PbMo₂O₅(SeO₃)₂ [P-1, triclinic] / r²SCAN+rVV10 / B/G ratio 1.74 / speed of sound (longitudinal) 3.76 km s⁻¹ / transverse sound velocity 2.15 km s⁻¹ / average speed of sound 2.39 km s⁻¹ / Debye temperature 291 K / theoretical minimum κ_L 0.75 W m-1 K-1
Rb₂MgH₃F [Immm, orthorhombic] / r²SCAN shifted to the HSE06 gap / absorption threshold for vertical transitions at α = 1 μm⁻¹ 4.76 eV / calculated absorption threshold measured from the band-gap energy 0.34 eV / absorption threshold for vertical transitions at α = 10 μm⁻¹ 5.11 eV / coefficient of direct absorption for 589 nm light 0.00 per μm / ideal PCE at 0.5 μm absorber thickness (direct transitions only) 0.0 %
SrCu6As4 [I4/mmm] / r2SCAN meta-GGA / cell volume per atom 16.7 Å³/atom
Rb2AuSbS4 [Pbcm] / r²SCAN+rVV10 / number of electrons in occupied 4p states per Rb atom 6.0 / occupied Rb 4p band center relative to the valence band maximum -10.13 eV / number of electrons in occupied 5d states per Au atom 9.6 / occupied Au 5d band center relative to the valence band maximum -2.83 eV / number of electrons in occupied 5s states per Sb atom 1.3 / occupied Sb 5s band center relative to the valence band maximum -10.61 eV
Hf₂CrPd₉ [P4/mmm, tetragonal] / r2SCAN meta-GGA / cell volume per atom 15.5 Å³/atom
dimolybdenum nitride [R-3m, rhombohedral] / r2SCAN meta-GGA / partial DOS of Mo 4d states at E_F per eV and Mo atom 0.73 / partial DOS of N 2p states at E_F per eV and N atom 0.094
ZrSn(BO₃)₂ [R-3, rhombohedral] / r2SCAN meta-GGA / mean net atomic charge of Zr from Bader analysis 2.76 e / mean net atomic charge of Sn from Bader analysis 1.56 e / mean net atomic charge of B from Bader analysis 2.42 e / mean net atomic charge of O from Bader analysis -1.53 e
cubic perovskite KMnF3 [Pm-3m] / HSE06 hybrid DFT / calculated minimum vertical gap between the valence and conduction bands 5.20 eV
Sc2RuCuGa4 [Amm2] / r2SCAN meta-GGA / mean Sc Bader volume 11.5 Å^3 / mean Ru Bader volume 21.3 Å^3 / mean Cu Bader volume 16.1 Å^3 / mean Ga Bader volume 17.4 Å^3
ScCu₂In [P6₃/mmc, hexagonal] / r2SCAN meta-GGA / imaginary dielectric function ε_2 (interband only) at 0.5 eV 14 / imaginary dielectric function ε_2 (interband only) at 0.75 eV 20 / imaginary dielectric function ε_2 (interband only) at 1 eV 25 / imaginary dielectric function ε_2 (interband only) at 1.25 eV 25 / imaginary dielectric function ε_2 (interband only) at 1.5 eV 23 / imaginary dielectric function ε_2 (interband only) at 2 eV 21
PdRuF₆ [R-3, rhombohedral] / r2SCAN meta-GGA / m_e* (DOS) 7.9 mₑ / conduction-band effective DOS at 300 K 5.6e+20 cm^-3 / energy separation to the next conduction band of the same spin 0.02 eV / m_h* 3.1 mₑ / effective hole mass for density of states calculations 4.8 mₑ / valence-band effective DOS at 300 K 2.6e+20 cm^-3
YAlSn [Cmcm, orthorhombic] / r2SCAN meta-GGA / DOS at the Fermi level 0.32 per eV per atom